Simulation summary

Compound & Symmetry & Functional & Remark & Result \\
\hline
CsAgTe & P63/mmc & LAK & - & volume 40 Å³/atom \\
Br1 Ca1 Cl5 Mg1 Tl2 & P1 & evGW@r2SCAN & doubtful: the cells may differ in a second way, such as a distortion that only some of them made, so their differences needn't come from the stated change & calculated band gap 6.4 eV \\
Ag2 Al1 Ga1 S4 & I$\bar{4}$ & r²SCAN & - & lattice constant a 5.738 Å; lattice constant c 10.36 Å; density 4.290 g/cm³; mean distance to the nearest neighbour 2.336 Å \\
Ag1 As1 Ba2 & R$\bar{3}$m & GGA-PBEsol & - & bulk modulus 23 GPa \\
CsKS & P4/nmm & HSE & - & calculated band gap 3.3 eV \\
Al2 As3 Bi1 In2 & R3m & MS1 & - & energy of formation -0.3 eV/atom \\
SrCuZn2In & Imm2 & GGA-PBEsol & - & energy of formation -0.2 eV/atom \\
Br1 Cl1 H2 O2 Sr2 & P3m1 & AM05 & - & volume 19 Å³/atom \\